Calculated properties

At the r2SCAN+SOC level, BiNY2 (P4/nmm) (+1% biaxial strain in the (110) plane) shows a density of states within about 0.2 eV of the Fermi level of 0.067 states/eV per atom, an energy relative to the unstrained cell of 2.621 meV/atom and a mean in-plane stress, positive in tension of 1.750 GPa. According to GGA-PBEsol, As3BIn3Sb (Pm) has an elastic Debye temperature of 212.1 K.